PBEsol run on Mn3Co3Si2 (R3m) (remark: without LO-TO splitting) finished: ω_max(Γ) = 346 cm^-1
PET-OMat-S (machine-learned potential) run on Ti2WB2 (P4/mbm) (remark: without LO-TO splitting) finished: ω_max(Γ) = 641 cm^-1
PBEsol run on tetragonal Ca2Ir2In (P4/mbm) (remark: without LO-TO splitting) finished: ω_max(Γ) = 259 cm^-1
rVV10 run on triclinic PtTeCl2 (P-1) (remark: without LO-TO splitting) finished: ω_max(Γ) = 255 cm^-1
PBEsol run on Ni2AgAl3 (P4/mmm) (remark: without LO-TO splitting) finished: ω_max(Γ) = 356 cm^-1
rVV10 run on monoclinic WMoS2Se2 (C2/m) (remark: without LO-TO splitting) finished: ω_max(Γ) = 412 cm^-1
MACE-MPA-0 (machine-learned potential) run on monoclinic Co3CuAl4 (P2/m) (remark: without LO-TO splitting) finished: ω_max(Γ) = 362 cm^-1
PBEsol run on monoclinic Pd5Au7 (C2/m) (remark: without LO-TO splitting) finished: ω_max(Γ) = 188 cm^-1
PBEsol run on orthorhombic TiTaMo3 (Fmm2) (remark: without LO-TO splitting) finished: ω_max(Γ) = 248 cm^-1
PET-OMat-S (machine-learned potential) run on LaRhPdGa2 (P4/nmm) (remark: without LO-TO splitting) finished: ω_max(Γ) = 235 cm^-1
PBEsol run on Sr2HfTe4 (Pbam) (remark: without LO-TO splitting) finished: ω_max(Γ) = 165 cm^-1
SevenNet-0 (machine-learned potential) run on tetragonal SrIrCoSi2 (I-4m2) (remark: without LO-TO splitting) finished: ω_max(Γ) = 364 cm^-1
PBEsol run on tetragonal K3In2Br5 (I4/mmm) (remark: without LO-TO splitting) finished: ω_max(Γ) = 135 cm^-1
PBEsol run on monoclinic W2GeSi3 (P2_1/m) (remark: without LO-TO splitting) finished: ω_max(Γ) = 419 cm^-1
PBEsol run on trigonal HfTi3C2As2 (P3m1) (remark: without LO-TO splitting) finished: ω_max(Γ) = 594 cm^-1
PBEsol run on monoclinic Ba2ThCu2Se5 (C2/m) (remark: without LO-TO splitting) finished: ω_max(Γ) = 215 cm^-1
PBEsol run on In2PSb (P-3m1) (remark: without LO-TO splitting) finished: ω_max(Γ) = 223 cm^-1
PBEsol run on cubic TiRhAs (F-43m) (remark: without LO-TO splitting) finished: ω_max(Γ) = 258 cm^-1
PBEsol run on hexagonal Mg3PtAl3Ge2 (P-62m) (remark: without LO-TO splitting) finished: ω_max(Γ) = 341 cm^-1
PBEsol run on Rb2OsCl4Br2 (I4/mmm) (remark: without LO-TO splitting) finished: ω_max(Γ) = 334 cm^-1
PET-OMat-S (machine-learned potential) run on rhombohedral Pb2Sn2SeTe3 (R-3m) (remark: without LO-TO splitting) finished: ω_max(Γ) = 135 cm^-1
PBEsol run on tetragonal Ti3NbRu4 (P4/mmm) (remark: without LO-TO splitting) finished: ω_max(Γ) = 358 cm^-1
PET-OMat-S (machine-learned potential) run on tetragonal MgPt2In (I4/mmm) (remark: without LO-TO splitting) finished: ω_max(Γ) = 270 cm^-1
PBEsol run on trigonal Rh2In2Sn (P-3m1) (remark: without LO-TO splitting) finished: ω_max(Γ) = 200 cm^-1
PBEsol run on monoclinic Cd3SSeTe (Cc) (remark: without LO-TO splitting) finished: ω_max(Γ) = 263 cm^-1
PET-OMat-S (machine-learned potential) run on tetragonal Ti3Ni2 (P4/mmm) (remark: without LO-TO splitting) finished: ω_max(Γ) = 287 cm^-1
PBEsol run on tetragonal Ca4FeO5 (I4/m) (remark: without LO-TO splitting) finished: ω_max(Γ) = 440 cm^-1
MACE-MPA-0 (machine-learned potential) run on hexagonal Nb2CuZn3 (P6_3/mmc) (remark: without LO-TO splitting) finished: ω_max(Γ) = 287 cm^-1
PBEsol run on tetragonal Zr4GaSi (P4/mcc) (remark: without LO-TO splitting) finished: ω_max(Γ) = 330 cm^-1
PBEsol run on tetragonal TiNi4Cu3 (I4/mmm) (remark: without LO-TO splitting) finished: ω_max(Γ) = 290 cm^-1
PET-OMat-S (machine-learned potential) run on CaCo2Sn2 (I4/mmm) (remark: without LO-TO splitting) finished: ω_max(Γ) = 242 cm^-1
PBEsol run on monoclinic Ba2YS3 (C2/m) (remark: without LO-TO splitting) finished: ω_max(Γ) = 260 cm^-1